Simulation summary

rhombohedral Ta₃W₃Au₂ (R-3, rhombohedral), 2 + 2 superlattice / PET-OMAD-S (machine-learned potential) / bulk modulus 233 GPa
orthorhombic IrIn₄ (Fmmm, orthorhombic) / PET-MAD-S 1.6 (machine-learned potential) / bulk modulus 74 GPa
tetragonal CuNiO₂ (P-4m2, tetragonal), 2 + 2 superlattice / DFT-r2SCAN / bulk modulus 188 GPa
PtZnO2 (R-3m) / MACE-MPA-0 (machine-learned potential) / bulk modulus 127 GPa